First-principles data

We ran r²SCAN on TaNbRhIr [I-4m2] and found that its plasma frequency is 6.87 eV, its rms Fermi velocity is 6.48 ×10⁵ m/s, its resistivity times mean free path is 7.18 ×10⁻¹⁶ Ω m², its lowest plasma frequency is 5.61 eV, its highest plasma frequency is 7.42 eV and its resistivity times mean free path along best axis is 6.21 ×10⁻¹⁶ Ω m². When Fe₂TaTe₃ [P2₁/m] is calculated with r²SCAN+rVV10, the plasma frequency is 1.62 eV, the rms Fermi velocity is 3.48 ×10⁵ m/s, the resistivity times mean free path is 70.4 ×10⁻¹⁶ Ω m², the lowest plasma frequency is 0.64 eV, the highest plasma frequency is 2.54 eV and the resistivity times mean free path along best axis is 30.5 ×10⁻¹⁶ Ω m².